First-principles data

YHf<sub>2</sub>Al<sub>6</sub> (P6/mmm, #191) by MACE-MPA-0 (machine-learned potential) -> isotropic shear modulus μ (Hill approximation) 75.38 GPa, Young's modulus (Voigt–Reuss–Hill average) 180.5 GPa, C11 191.3 GPa, C12 41.41 GPa, C13 68.00 GPa, C33 158.2 GPa
RaInO<sub>6</sub>I (P312, #149) by PET-MAD-S 1.6 (machine-learned potential) -> isotropic shear modulus μ (Hill approximation) 39.07 GPa, Young's modulus (Voigt–Reuss–Hill average) 101.0 GPa, C11 171.6 GPa, C12 86.50 GPa, C13 48.13 GPa, C33 86.97 GPa
SrAg<sub>2</sub>PbCl<sub>6</sub> (R-3, #148) by PET-OMat-S (machine-learned potential) -> isotropic shear modulus μ (Hill approximation) 5.37 GPa, Young's modulus (Voigt–Reuss–Hill average) 15.03 GPa, C11 32.52 GPa, C12 19.21 GPa, C13 21.08 GPa, C33 39.60 GPa
LiAgAsCl6 (C2) by DFT (PBEsol) -> isotropic shear modulus μ (Hill approximation) 6.80 GPa, Young's modulus (Voigt–Reuss–Hill average) 17.01 GPa, ν<sub>H</sub> 0.251, longitudinal wave speed c<sub>L</sub> in a polycrystal 2.619 km/s, S-wave velocity of the polycrystalline material 1.510 km/s, Debye temperature from elastic constants 170.9 K